Simulation summary

According to r²SCAN, TaGe (F-43m, cubic) has an electronic density of states near the Fermi level (within about 0.2 eV) of 0.684 states/eV per atom, a Fermi velocity averaged over the Fermi surface of 4.372 10⁵ m/s, a C11 of 111.4 GPa, a C12 of 89.78 GPa and a C44 of -6.45 GPa.
According to SevenNet-l3i5 (machine-learned potential), CuDyRb2Cl6 (Fm-3m, cubic) has a mean atomic volume of 28.2 A^3/atom.
According to GGA-PBE, VZr2CN2 (Immm) has an electronic density of states near the Fermi level (within about 0.2 eV) of 0.499 states/eV per atom, a spin polarization ratio near the Fermi energy of 2.74 % and a maximum atom-resolved spin moment of 0.121 μB.
At the GGA-PBEsol level, InAlSb2 (P3m1) shows a mass per unit volume of 5.038 g/cc, an average distance from each atom to its closest neighbor of 2.707 Å, a lattice parameter along the a axis of 4.465 Å, a c lattice constant of 7.356 Å and a mean In-site bond distance (CN = 4) of 2.790 Å.
At the DFT-LDA level, MnIrS4 (P2_1/c, monoclinic) (remark: without LO-TO splitting) shows a top zone-centre optical mode of 463 cm⁻¹.
According to rVV10, In2B2N3As (Pmm2) has a calculated energy band gap of 0.00 eV.
At the GGA-PBE level, an atomically thin sheet of Ga2SeTe2 shows an electron work function of 5.11 eV.
According to GGA-PBEsol, Sn2AgAsBr2 (P-6m2, hexagonal) (constrained to the KSn2AsBr2 lattice) has an average distance from each atom to its closest neighbor of 2.982 Å and a mean Ag-site bond distance (CN = 6) of 2.999 Å.
At the GGA-PBE level, SrBaCl4 (P4/mmm, tetragonal) shows a frequency of the lowest Γ-point optical mode (negative values denote imaginary frequencies) of 66.78 cm⁻¹, an average electronic part of the relative permittivity of 2.885, a zero-frequency electronic refractive index (directional average) of 1.698 and a birefringence Δn (n_e − n_o) of 0.006.
According to MS2, Ag2MgSiO4 (I-4, tetragonal) has a calculated direct band gap of 1.053 eV.
According to r²SCAN, ZnPbSe2 (R-3m, rhombohedral) has an electronic density of states near the Fermi level (within about 0.2 eV) of 0.021 states/eV per atom.
At the PET-OMat-S (machine-learned potential) level, AlTaW2Mo4 (R-3m) shows a K_0 of 230 GPa.
According to MACE-MPA-0 (machine-learned potential), PbTiBa2O6 (Amm2, orthorhombic) (+1.5% isotropic strain within the (001) plane) has an energy difference ΔE with respect to the unstrained lattice of 4.196 meV/atom and an avg. in-plane stress (+ = tension) of 2.848 GPa.
According to r²SCAN, MoSn3S8 (R-3m) (-1.2% biaxial strain in the (0001) plane) has an electronic density of states near the Fermi level (within about 0.4 eV) of 0.449 states/eV per atom, an energy difference ΔE with respect to the unstrained lattice of 1.939 meV/atom and an avg. in-plane stress (+ = tension) of -1.110 GPa.
According to GGA-PBE, FeB-type MnB (Pnma) (+1% uniaxial strain along [100]) has a calculated energy band gap of 0.00 eV. In the lab, unstrained MnB (Pnma) shows a band gap of 0 eV (a metal, no gap).
According to r²SCAN, Na2Zn2O3 (P43212) (+2% biaxial strain in the (100) plane) has a reciprocal of the direction-averaged inverse hole effective mass of 0.959 m₀, an energy difference ΔE with respect to the unstrained lattice of 3.942 meV/atom and an avg. in-plane stress (+ = tension) of 2.425 GPa.